Computed values

[r²SCAN+rVV10] C10H16Cl5Cu3N4Se2 (C2/c): average Bader volume per N atom = 11.4 Å3, average Bader volume per H atom = 6.0 Å3, average Bader volume per Cu atom = 15.3 Å3, average Bader volume per C atom = 9.4 Å3, average Bader volume per Se atom = 26.3 Å3, average Bader volume per Cl atom = 29.5 Å3
[DFT-r2SCAN] Nb6VAl (Cmmm): average Bader volume per Nb atom = 18.0 Å3, average Bader volume per V atom = 13.9 Å3, average Bader volume per Al atom = 16.1 Å3
[r²SCAN+rVV10] ordered Cs0.2K0.8Br (Immm): average Bader volume per Cs atom = 38.4 Å3, average Bader volume per K atom = 22.7 Å3, average Bader volume per Br atom = 48.7 Å3
[r²SCAN+rVV10] Sn2TeAt2 (R-3m): average Bader volume per Sn atom = 26.2 Å3, average Bader volume per Te atom = 38.7 Å3, average Bader volume per At atom = 50.0 Å3
[DFT-r2SCAN] La2Co2Ni15 (R-3m): average Bader volume per La atom = 18.9 Å3, average Bader volume per Co atom = 11.3 Å3, average Bader volume per Ni atom = 12.2 Å3
[DFT-r2SCAN] UCo6Ge6 (P6/mmm): average Bader volume per U atom = 18.2 Å3, average Bader volume per Co atom = 11.4 Å3, average Bader volume per Ge atom = 14.5 Å3
[DFT-r2SCAN] Ba3Ga4Al4 (Immm): average Bader volume per Ba atom = 28.1 Å3, average Bader volume per Ga atom = 31.6 Å3, average Bader volume per Al atom = 19.7 Å3
[DFT-r2SCAN] Sr2Pt3Al8 (P42/nmc): average Bader volume per Sr atom = 19.5 Å3, average Bader volume per Pt atom = 38.4 Å3, average Bader volume per Al atom = 11.1 Å3
[r²SCAN+U] alluaudite-type NaCo3(HPO4)2(PO4): average Bader volume per Na atom = 8.3 Å3, average Bader volume per Co atom = 9.4 Å3, average Bader volume per H atom = 1.2 Å3, average Bader volume per P atom = 2.8 Å3, average Bader volume per O atom = 13.9 Å3
[DFT-r2SCAN] Y3RuSi3 (Pnma): average Bader volume per Y atom = 15.8 Å3, average Bader volume per Ru atom = 23.7 Å3, average Bader volume per Si atom = 22.9 Å3
[r²SCAN+rVV10] Rb4Pa3US12 (Im-3m): average Bader volume per Rb atom = 28.2 Å3, average Bader volume per Pa atom = 18.5 Å3, average Bader volume per U atom = 18.3 Å3, average Bader volume per S atom = 32.0 Å3
[r²SCAN+rVV10] Pb3MgCl8 (R-3m): average Bader volume per Pb atom = 24.5 Å3, average Bader volume per Mg atom = 5.8 Å3, average Bader volume per Cl atom = 32.2 Å3
[r²SCAN+rVV10] In3Te (Imma): average Bader volume per In atom = 25.9 Å3, average Bader volume per Te atom = 35.7 Å3
[r²SCAN+rVV10] C8H20Cl2CoN4O4 (P-1): average Bader volume per N atom = 12.1 Å3, average Bader volume per H atom = 5.5 Å3, average Bader volume per Co atom = 9.9 Å3, average Bader volume per C atom = 9.9 Å3, average Bader volume per O atom = 15.2 Å3, average Bader volume per Cl atom = 30.4 Å3
[DFT-r2SCAN] Y5Fe2B6 (R-3m): average Bader volume per Y atom = 20.5 Å3, average Bader volume per Fe atom = 21.4 Å3, average Bader volume per B atom = 9.0 Å3
[DFT-r2SCAN] SrLaAg2 (P4/mmm): average Bader volume per Sr atom = 22.1 Å3, average Bader volume per La atom = 24.6 Å3, average Bader volume per Ag atom = 34.4 Å3
[DFT-r2SCAN] SrCa2LaCo (P4/mmm): average Bader volume per Sr atom = 36.2 Å3, average Bader volume per Ca atom = 22.1 Å3, average Bader volume per La atom = 41.0 Å3, average Bader volume per Co atom = 56.4 Å3
[DFT-r2SCAN] WRh6Pt2 (C2/m): average Bader volume per W atom = 12.6 Å3, average Bader volume per Rh atom = 13.9 Å3, average Bader volume per Pt atom = 16.0 Å3
[r²SCAN+rVV10] Tl2AgNbSe4 (Fddd): average Bader volume per Tl atom = 31.8 Å3, average Bader volume per Ag atom = 22.1 Å3, average Bader volume per Nb atom = 14.8 Å3, average Bader volume per Se atom = 32.9 Å3
[DFT-r2SCAN] Nb3Rh3Pd2 (Pmmm): average Bader volume per Nb atom = 13.4 Å3, average Bader volume per Rh atom = 16.4 Å3, average Bader volume per Pd atom = 16.4 Å3
[DFT-r2SCAN] Y5Co2Sn (I4/mcm): average Bader volume per Y atom = 19.8 Å3, average Bader volume per Co atom = 28.7 Å3, average Bader volume per Sn atom = 46.0 Å3
[DFT-r2SCAN] Ca3Pd7P2 (Cmmm): average Bader volume per Ca atom = 12.8 Å3, average Bader volume per Pd atom = 20.6 Å3, average Bader volume per P atom = 16.2 Å3
[r²SCAN+rVV10] yttrium(III) telluride (C2/c): average Bader volume per Y atom = 16.3 Å3, average Bader volume per Te atom = 46.7 Å3
[r²SCAN+U] Sr2CrSbO6 (P21/c): average Bader volume per Sr atom = 15.5 Å3, average Bader volume per Cr atom = 7.6 Å3, average Bader volume per Sb atom = 8.4 Å3, average Bader volume per O atom = 12.6 Å3